First-principles data

With r2SCAN, we obtain for a neutral Mo vacancy defect in TaMo2Si6 (C222, No. 21) (36-atom cell) a DOS near E_F (about ±0.4 eV) of 0.291 states/eV per atom. Calculations on a neutral Mg vacancy (next to 6 Ag and 8 Mg) in Mg4Ag3 (R-3) (28-atom cell) with r2SCAN yield a DOS near E_F (about ±0.4 eV) of 0.305 states/eV per atom. With HSE06, we obtain for Hf3P (I-4, No. 82) a DOS near E_F (about ±0.4 eV) of 0.438 states/eV per atom. With r2SCAN+SOC, we obtain for In substituting for Si (next to 4 Mo, 1 Si and 4 Ti) in Ti2Mo3Si4 (P21/c) (1 in 16) a DOS near E_F (about ±0.4 eV) of 0.654 states/eV per atom. With r2SCAN, we obtain for Sr4AlGaTe8 (Pm, No. 6) a DOS near E_F (about ±0.4 eV) of 0.074 states/eV per atom and an enthalpy of mixing ΔH_mix from the P21/m end members Sr2GaTe4 and Sr2AlTe4 of 0.085 meV/atom. Calculations on a P substitutional on N in antiperovskite Ni3InN (25% P) with r2SCAN+rVV10 yield a DOS near E_F (about ±0.4 eV) of 0.411 states/eV per atom. Calculations on a neutral Sb vacancy defect (site 1 of 2) in Sb3Se4 (R-3m, No. 166) (49-atom cell) with TM yield a DOS near E_F (about ±0.4 eV) of 0.306 states/eV per atom. Calculations on a neutral Al vacancy defect in GdAl2Si2 (P-3m1, No. 164) (30-atom cell) with HSE12s yield a DOS near E_F (about ±0.4 eV) of 0.204 states/eV per atom, a degree of spin polarisation around E_F of 15.71 %, a total magnetic moment per cell of 42.84 μB and a maximum spin magnetic moment on a single atom of 7.125 μB.